DFT results

crystal	case	functional	remark	⁶⁹Ga isotropic hyperfine coupling constant [MHz]	⁶⁹Ga principal hyperfine coupling (smallest in magnitude) [MHz]	⁶⁹Ga hyperfine principal value (intermediate in magnitude) [MHz]	⁶⁹Ga hyperfine coupling Azz (largest-magnitude principal value) [MHz]
a-Ga2O3	Ga atom (neighbours O at 1.84, 1.85 and 1.89 Å; nearest metal Ga at 3.17 Å; 3.75 Å from the defect) with the most spin in its sphere at an O vacancy holding two H (charge +1; as one H on metal and a hydroxyl; the missing O was bonded to 3 Ga; nearest metals Ga at 2.0 Å, Ga at 2.2 Å, Ga at 2.6 Å, Ga at 2.7 Å and Ga at 2.9 Å)	LAK on r2SCAN geometries	not checked against measurements; a learned potential made the glass; the isotropic part lacks core polarization; this form is never the stable one in HSE06	2948	2862	2863	3120
Ga-Zn-O in the amorphous phase (Ga:Zn at. ratio 5:1)	Ga atom (neighbours O at 1.89, 1.89, 1.91 and 1.93 Å; nearest metal Ga at 3.03 Å; 4.75 Å from the defect) at an O vacancy (charge +1; the missing O was bonded to 2 Ga and 1 Zn; nearest metals Ga at 1.7 Å, Ga at 2.5 Å, Zn at 2.8 Å, Ga at 3.4 Å and Ga at 3.6 Å)	HSE06 on r2SCAN geometries	not checked against measurements; a learned potential made the glass; it may ionize in a larger cell; this method's Ga and In couplings were 30 to 70% too small in two measured radicals; the isotropic part lacks core polarization; this form is never the stable one in HSE06	717	690	694	769
amorphous mixed oxide of indium, gallium and zinc in the atomic proportions 1:3:2	Ga atom (neighbours O at 1.81, 1.88 and 1.90 Å; nearest metal Zn at 2.92 Å; 1.73 Å from the defect) with the most spin in its sphere at an O vacancy (charge +1; the missing O was bonded to 2 Ga and 1 Zn; nearest metals Ga at 1.7 Å, Ga at 1.8 Å, Zn at 2.0 Å, Ga at 2.7 Å and Zn at 3.4 Å)	HSE06 on r2SCAN geometries	not checked against measurements; a learned potential made the glass; this method's Ga and In couplings were 30 to 70% too small in two measured radicals; the isotropic part lacks core polarization; this form is never the stable one in HSE06	1669	1597	1600	1810
amorphous mixed oxide of indium, gallium and zinc in the atomic proportions 1:2:1	Ga atom (neighbours O at 1.93, 1.94, 1.99 and 2.09 Å; nearest metal Zn at 2.90 Å; 1.97 Å from the defect) with the most spin in its sphere at an O vacancy (charge +1; the missing O was bonded to 1 In, 1 Ga and 1 Zn; nearest metals Ga at 2.0 Å, Zn at 2.0 Å, In at 2.9 Å, Ga at 3.1 Å and Ga at 3.2 Å)	r2SCAN	not checked against measurements; a learned potential made the glass; this method's Ga and In couplings were 30 to 70% too small in two measured radicals; the isotropic part lacks core polarization; this form is never the stable one in HSE06	1789	1723	1724	1920
In-Ga-O in the amorphous phase (In:Ga at. ratio 1:5)	Ga atom (neighbours O at 1.86, 1.87, 1.88 and 1.92 Å; nearest metal Ga at 3.01 Å; 2.22 Å from the defect) at an O vacancy (charge +1; the missing O was bonded to 1 In and 3 Ga; nearest metals Ga at 1.9 Å, Ga at 2.2 Å, Ga at 2.3 Å, In at 2.5 Å and Ga at 3.4 Å)	LAK on r2SCAN geometries	not checked against measurements; a learned potential made the glass; the isotropic part lacks core polarization; this form is never the stable one in HSE06	164	155	156	182
In-Ga-O in the amorphous phase (In:Ga at. ratio 1:1)	Ga atom (neighbours O at 1.80, 1.85 and 1.86 Å; nearest metal In at 2.95 Å; 1.65 Å from the defect) with the most spin in its sphere at an O vacancy (charge +1; the missing O was bonded to 2 In and 1 Ga; nearest metals Ga at 1.7 Å, In at 1.9 Å, In at 2.7 Å, Ga at 3.1 Å and Ga at 3.2 Å)	HSE06 on r2SCAN geometries	not checked against measurements; a learned potential made the glass; this method's Ga and In couplings were 30 to 70% too small in two measured radicals; the isotropic part lacks core polarization; this form is never the stable one in HSE06	1328	1262	1265	1456
amorphous mixed oxide of indium, gallium and zinc in the atomic proportions 2:1:3	Ga atom (neighbours O at 1.84, 1.86 and 1.86 Å; nearest metal Zn at 3.02 Å; 1.82 Å from the defect) with the most spin in its sphere at an O vacancy (charge +1; the missing O was bonded to 1 In, 1 Ga and 2 Zn; nearest metals Ga at 1.8 Å, Zn at 2.2 Å, Zn at 2.3 Å, In at 2.5 Å and Zn at 3.5 Å)	r2SCAN	not checked against measurements; a learned potential made the glass; this method's Ga and In couplings were 30 to 70% too small in two measured radicals; the isotropic part lacks core polarization; this form is never the stable one in HSE06	1417	1354	1356	1540
Ga-Zn-O in the amorphous phase (Ga:Zn at. ratio 1:2)	Ga atom (neighbours O at 1.82, 1.83, 1.87 and 1.87 Å; nearest metal Zn at 2.95 Å; 4.27 Å from the defect) at an O vacancy (charge +1; the missing O was bonded to 1 Ga and 3 Zn; nearest metals Ga at 1.7 Å, Zn at 1.8 Å, Zn at 2.6 Å, Zn at 2.6 Å and Zn at 3.5 Å)	LAK on r2SCAN geometries	not checked against measurements; a learned potential made the glass; the isotropic part lacks core polarization; this form is never the stable one in HSE06	46.2	43.4	43.9	51.2
amorphous In-Ga-Zn oxide (In:Ga:Zn = 1:4:1)	Ga atom (neighbours O at 1.91, 1.94, 1.94, 1.94 and 2.03 Å; nearest metal Ga at 2.87 Å; 2.43 Å from the defect) at an O vacancy (charge +1; the missing O was bonded to 2 Ga; nearest metals Ga at 1.9 Å, Ga at 2.4 Å, Zn at 2.7 Å, Ga at 2.9 Å and Zn at 3.0 Å)	HSE06 on r2SCAN geometries	not checked against measurements; a learned potential made the glass; this method's Ga and In couplings were 30 to 70% too small in two measured radicals; the isotropic part lacks core polarization; this form is never the stable one in HSE06	62.0	55.7	56.0	74.3
amorphous InGaZnO4 of low density (5.24 g/cm³)	Ga atom (neighbours O at 1.80, 1.83, 1.85 and 1.86 Å; nearest metal In at 2.98 Å; 4.4 Å from the defect) at an O vacancy (charge +1; the missing O was bonded to 2 Ga and 1 Zn; nearest metals Ga at 1.8 Å, Zn at 2.1 Å, Ga at 2.7 Å, Zn at 3.1 Å and Zn at 3.6 Å)	HSE06 on r2SCAN geometries	not checked against measurements; a learned potential made the glass; this method's Ga and In couplings were 30 to 70% too small in two measured radicals; the isotropic part lacks core polarization; this form is never the stable one in HSE06	56.6	54.0	54.3	61.5
amorphous mixed oxide of indium, gallium and zinc in the atomic proportions 2:3:1	Ga atom (neighbours O at 1.81, 1.84 and 1.91 Å; nearest metal Ga at 3.04 Å; 1.77 Å from the defect) with the most spin in its sphere at an O vacancy (charge +1; the missing O was bonded to 1 In and 2 Ga; nearest metals Ga at 1.8 Å, Ga at 2.0 Å, In at 2.3 Å, Ga at 3.4 Å and Zn at 3.6 Å)	r2SCAN	not checked against measurements; a learned potential made the glass; this method's Ga and In couplings were 30 to 70% too small in two measured radicals; the isotropic part lacks core polarization; this form is never the stable one in HSE06	1926	1861	1864	2052
amorphous mixed oxide of indium, gallium and zinc in the atomic proportions 1:3:6	Ga atom (neighbours O at 1.84, 1.86 and 1.90 Å; nearest metal Zn at 2.68 Å; 3.86 Å from the defect) with the most spin in its sphere at an O vacancy holding one H (charge 0; as H on metal; the missing O was bonded to 1 Ga and 3 Zn; nearest metals Ga at 1.8 Å, Zn at 2.0 Å, Zn at 2.0 Å, Zn at 2.6 Å and In at 3.3 Å)	r2SCAN	not checked against measurements; a learned potential made the glass; this method's Ga and In couplings were 30 to 70% too small in two measured radicals; the isotropic part lacks core polarization; this form is never the stable one in HSE06	2127	2055	2057	2269